Computed values

At the r2SCAN ΔSCF on r2SCAN+rVV10 geometries level, a surface N atom (bonded to 2 Si, and to Al of the adsorbate; level with the adsorbate-free surface's top heavy atom; one of 2 alike) beside reacted AlMe3 (split into CH3Al (on N) and 2 × CH3 (on Si)) on clean β-Si₃N₄(10-10) slab (0.76 nm⁻² coverage) (remark: its lab check passed, but had no case like this; other products may be lower) shows a N 1s binding energy (referenced to the vacuum level of the adsorbate-free surface, calibrated to one measured line) of 402.54 eV, a N 1s relative binding energy (substrate line set to zero) of -0.97 eV, a N 1s core-level shift excluding final-state screening, relative to the same line of the substrate of -1.07 eV and a final-state contribution to the N 1s core-level shift relative to the substrate peak of 0.10 eV.